Calculated properties

Q: What does r2SCAN with HSE06 band edges give for the AlSb(001)–NiSi interface (remark: this method failed a lab check: a barrier's change between two contacts on one III–V crystal; this method failed a lab check: a barrier's change between two nitrides or other such compounds on Si or Ge)?
A: The electron barrier is 0.832 eV and the hole barrier is 0.739 eV.

Task: estimate the r2SCAN+rVV10 with HSE06 band edges result for Pnnm Pd2B(101) on Pcca BiGaO3(001) (remark: this method failed a lab check: a barrier's change between two metals on one substrate).
Answer: electron barrier 1.14 eV and hole barrier 1.80 eV

Q: What does r2SCAN+rVV10 with HSE06 band edges give for a TaAs2(100)/AlInN2(010) [wurtzite (10-10)] Schottky contact (remark: this method failed a lab check: a barrier's change between two metals on one substrate)?
A: The electron barrier is 0.251 eV and the hole barrier is 2.26 eV.

Task: estimate the r2SCAN+rVV10 with HSE06 band edges result for a NiTe2(0001)/OsSi(100) Schottky contact (remark: this method failed a lab check: a barrier's change between two metals on one substrate).
Answer: electron barrier 0.703 eV and hole barrier 0.0916 eV

Task: estimate the r2SCAN+rVV10 with HSE06 band edges result for a HfIr3(111)/WSe2(0001) Schottky contact (remark: this method failed a lab check: a barrier's change between two metals on one substrate).
Answer: electron barrier 0.437 eV and hole barrier 0.979 eV

Task: estimate the r2SCAN with HSE06 band edges result for the CdTe(110)–TiSi2 interface (remark: this method failed a lab check: a barrier's change between two contacts on one III–V crystal; this method failed a lab check: a barrier's change between two nitrides or other such compounds on Si or Ge).
Answer: electron barrier 0.263 eV and hole barrier 0.980 eV

Q: What does r2SCAN+rVV10 with HSE06 band edges give for the Mo(110)/Y2O3(110) interface?
A: The electron barrier is 2.00 eV.

Q: What does r2SCAN+rVV10 with HSE06 band edges give for the Pd(110)–monolayer SnS interface (remark: the sheet didn't stay whole; this method failed a lab check: a barrier's change between two contacts, against spectra)?
A: The electron barrier is 0.909 eV and the hole barrier is 1.23 eV.

Q: What does r2SCAN+rVV10 with HSE06 band edges give for Im-3m Ta(110) on I4/mmm Dy2O2Te(101) (remark: this method failed a lab check: a barrier's change between two metals on one substrate; 4f levels left out)?
A: The electron barrier is -0.123 eV and the hole barrier is 1.79 eV.

Task: estimate the r2SCAN+rVV10 with HSE06 band edges result for a TaB2(10-12)/K2PtCl6(100) Schottky contact (remark: this method failed a lab check: a barrier's change between two metals on one substrate).
Answer: electron barrier 0.219 eV and hole barrier 2.71 eV

Task: estimate the r2SCAN+rVV10 with HSE06 band edges result for the Mo(100)–monolayer PdSe2 interface (remark: the sheet didn't stay whole; this method failed a lab check: a barrier's change between two contacts, against spectra).
Answer: electron barrier 1.35 eV and hole barrier 0.896 eV

Task: estimate the r2SCAN with HSE06 band edges result for the Ge(100)–V interface.
Answer: electron barrier 0.573 eV and hole barrier 0.0800 eV

Q: What does r2SCAN+rVV10 with HSE06 band edges give for an Ir2Si(010)/ferroelectric orthorhombic HfO2(100) Schottky contact (remark: this method failed a lab check: a barrier's change between two metals on one substrate)?
A: The electron barrier is 2.03 eV and the hole barrier is 4.01 eV.

Q: What does r2SCAN+rVV10 with HSE06 band edges give for a TiAl3(112)/ferroelectric orthorhombic HfO2(110) Schottky contact, fit 2 (remark: this method failed a lab check: a barrier's change between two metals on one substrate)?
A: The electron barrier is 1.68 eV and the hole barrier is 4.36 eV.

Task: estimate the r2SCAN+rVV10 with HSE06 band edges result for Fm-3m Ir(110) on P-43m Cu3VSe4(110) (remark: this method failed a lab check: a barrier's change between two metals on one substrate).
Answer: electron barrier 0.896 eV and hole barrier 0.800 eV

Task: estimate the r2SCAN+rVV10 with HSE06 band edges result for I41md TaAs(101) on F-43m AlSb(110) (remark: this method failed a lab check: a barrier's change between two metals on one substrate).
Answer: electron barrier 0.660 eV and hole barrier 0.894 eV